DFT results

[DFT-r2SCAN] Pt on Ru's site in amorphous Ru50Ti50, mean over sites (remark: this method missed its lab check; a learned potential made the glass; sites were chosen for an easy hop of the host's atom): vacancy-mechanism activation energy referenced to Ru self-diffusion, ΔEm − Eb with Eb positive for attraction = -0.32 eV